Computed values

MgCd2Zn3Te6 (Pmm2), neutral Zn vacancy (site 3 of 3), 24-atom cell by WC (remark: doubtful) -> net spin moment of the cell 0.241 μB, largest spin moment on one atom 0.099 μB
TiTaC2 (P-3m1) by MS-PBEl -> density of states within about 0.4 eV of the Fermi level 0.255 states/eV per atom